We ran DFT (PBEsol) on a neutral hafnium vacancy defect (site 2 of 2) in Hf<sub>3</sub>Rh<sub>2</sub>NiInAl<sub>2</sub> (Cm, no. 8) (27-atom cell, from the pure elements) and found that its formation energy is 3.37 eV.
We ran PET-OMat-S (machine-learned potential) on a neutral rhodium vacancy defect in YTi<sub>2</sub>Rh<sub>2</sub> (I4/mmm, no. 139) (25-atom cell, from the pure elements) and found that its formation energy is 3.27 eV.
We ran r2SCAN meta-GGA on neutral antisite nickel on the phosphorus sublattice (9-fold site) in ScNi<sub>6</sub>P<sub>4</sub> (P-6m2, no. 187) (33-atom cell, from the pure elements) (remark: doubtful: it includes the strain energy of another functional's geometry) and found that its formation energy is 2.45 eV.
When a neutral native potassium interstitial in K<sub>2</sub>CdSnS<sub>4</sub> (C2, no. 5) (32-atom cell, from the pure elements) is calculated with r2SCAN meta-GGA, the formation energy is 0.07 eV.
We ran r2SCAN meta-GGA on a neutral yttrium vacancy defect in Y<sub>2</sub>CrAgC (P4/mmm, no. 123) (30-atom cell, from the pure elements) and found that its formation energy is 4.25 eV.
We ran SOGGA on a neutral boron interstitial defect in TaCuGe<sub>2</sub> (P4/nmm, no. 129) (32-atom cell, from the pure elements) (remark: doubtful: it includes the strain energy of another functional's geometry) and found that its formation energy is 2.13 eV.
When a neutral native titanium interstitial in TiSi<sub>7</sub>C<sub>8</sub> (Cm, no. 8) (64-atom cell, from the pure elements) is calculated with r2SCAN+D3(BJ)-ATM (remark: doubtful: the cell isn't fully relaxed), the formation energy is 4.69 eV.
When neutral antisite gold on the platinum sublattice (site 2 of 2) in Pt<sub>4</sub>AuZn<sub>10</sub> (C2/m, no. 12) (45-atom cell, from the pure elements) is calculated with PET-OMAD-S (machine-learned potential), the formation energy is 0.57 eV.
We ran r2SCAN+rVV10 on a neutral native silver interstitial in Sc<sub>3</sub>Ag<sub>4</sub>Ge<sub>2</sub> (P31m, no. 157) (27-atom cell, from the pure elements) (remark: doubtful: it includes the strain energy of another functional's geometry) and found that its formation energy is 2.47 eV.
We ran r2SCAN meta-GGA on a neutral tellurium vacancy defect (site 2 of 4) in Ge<sub>3</sub>Sb<sub>2</sub>Se<sub>2</sub>Te<sub>4</sub> (Cm, no. 8) (33-atom cell, from the pure elements) (remark: doubtful: it includes the strain energy of another functional's geometry) and found that its formation energy is 1.30 eV.
We ran PET-MAD-S 1.6 (machine-learned potential) on a neutral titanium vacancy defect in HfTiGe (P31m, no. 157) (27-atom cell, from the pure elements) and found that its formation energy is 2.16 eV.
We ran DFT (PBEsol) on a neutral La-on-In antisite (8-fold site) in La3Zn8In3 (C2/m) (28-atom cell, from the pure elements) and found that its formation energy is 0.83 eV.
When a neutral Mg-on-Zn antisite (site 3 of 5) in MgZn5S5Se (Cm) (36-atom cell, from the pure elements) is calculated with r2SCAN+D3(BJ) (remark: doubtful: it includes the strain energy of another functional's geometry), the formation energy is -1.35 eV.
We ran r2SCAN meta-GGA on a neutral As vacancy (site 1 of 2) in Ga3NPAs (P3m1) (36-atom cell, from the pure elements) and found that its formation energy is 2.27 eV.
When a neutral Ag vacancy in AgBiSBr2 (Cmcm) (30-atom cell, from the pure elements) is calculated with DFT-LDA (remark: doubtful: it includes the strain energy of another functional's geometry), the formation energy is 0.67 eV.
When neutral antisite antimony on the bismuth sublattice (site 1 of 3) in Bi<sub>3</sub>SbSe<sub>3</sub>Te<sub>3</sub> (Cm, no. 8) (30-atom cell, from the pure elements) is calculated with SevenNet-l3i5 (machine-learned potential) (remark: doubtful: it includes the strain energy of another functional's geometry), the formation energy is 0.22 eV.
When a neutral silicon vacancy defect in HfTa<sub>3</sub>Si<sub>2</sub> (Fmm2, no. 42) (36-atom cell, from the pure elements) is calculated with r2SCAN+SOC (remark: doubtful: it includes the strain energy of another functional's geometry), the formation energy is 3.80 eV.
When neutral antisite magnesium on the copper sublattice (site 1 of 4) in Mg<sub>3</sub>YCu<sub>8</sub> (P1, no. 1) (36-atom cell, from the pure elements) is calculated with SevenNet-l3i5 (machine-learned potential), the formation energy is 0.47 eV.
We ran HSE06 hybrid DFT on neutral antisite iridium on the magnesium sublattice in MgIrZn (C2/m, no. 12) (36-atom cell, from the pure elements) (remark: doubtful: it includes the strain energy of another functional's geometry) and found that its formation energy is 1.89 eV.
When a neutral Ni vacancy in CoNiW2P4 (P-3m1) (32-atom cell, from the pure elements) is calculated with DFT (PBEsol), the formation energy is 1.31 eV.
When a neutral carbon vacancy defect (site 6 of 6) in C<sub>6</sub>NH<sub>6</sub>Br<sub>3</sub> (P2<sub>1</sub>/m, no. 11) (32-atom cell, from the pure elements) is calculated with rev-vdW-DF2, the formation energy is 3.84 eV.
We ran PET-OMat-S (machine-learned potential) on neutral antisite platinum on the silicon sublattice (5-fold site) in BaPtSi<sub>3</sub> (I4mm, no. 107) (25-atom cell, from the pure elements) and found that its formation energy is -0.86 eV.
We ran DFT (PBEsol) on a neutral selenium vacancy defect (site 2 of 3) in ordered HfS<sub>0.5</sub>Se<sub>1.5</sub> (P3m1, no. 156) (24-atom cell, from the pure elements) (remark: doubtful: it includes the strain energy of another functional's geometry) and found that its formation energy is 3.62 eV.
When a neutral Pb vacancy in CaRuPb2O6 (P21/c) (40-atom cell, from the pure elements) is calculated with r2SCAN meta-GGA (remark: doubtful: it includes the strain energy of another functional's geometry), the formation energy is 3.10 eV.